Computed values

Formula	Symmetry	Case	Theory	Theoretical bandgap [eV]	measured
In4SbTe3(100) surface	I4/mmm	15.3 Å thin film	HSE06 hybrid DFT	0.00	-
EuCu2Al	C2/m	-	HISS	0.00	-
Gd2Pd6In	P-3m1	-	HSE06 hybrid DFT	0.00	-
YZr2Ga(110) surface	Cmcm	8.3 Å thin film	HSE06 hybrid DFT	0.00	-
ScGaO3(001) surface	C2/c	5.3 Å thin film	DFT (PBEsol)	3.13	-
LaPt3Al2(110) surface	Cmcm	19.0 Å thin film	HSE06 hybrid DFT	0.00	-
Zr2N(10-10) surface	P-3m1	14.1 Å thin film	HSE06 hybrid DFT	0.00	-
Rh2In5(001) surface	C2/m	14.3 Å thin film	DFT (PBEsol)	0.00	-
hexagonal ZrO(10-11) surface	-	7.8 Å thin film	HSE06 hybrid DFT	0.00	-
AuGaSe2	I-42m	(101) surface, 5.1 Å film	HSE06 hybrid DFT	2.66	-
Sr6Pt2Au	P-31m	-	r2SCAN meta-GGA	0.00	-
FrLuS2	R-3m	-	HSE06 hybrid DFT	2.99	-
Mg2CdZnS4(010) surface	Cm	4.0 Å thin film	DFT (PBEsol)	3.09	-
CaPt6B2(10-11) surface	P6/mmm	14.4 Å thin film	HSE06 hybrid DFT	0.00	-
InP(110) surface	-	14.5 Å thin film	HSE12s	1.74	bulk InP (F-43m): band gap = 1.41 eV (direct)
SnS2	I-42d	(110) surface, 6.1 Å film	sX-LDA	1.74	bulk SnS2 (P-3m1): band gap = 2.2 eV (298 K, direct)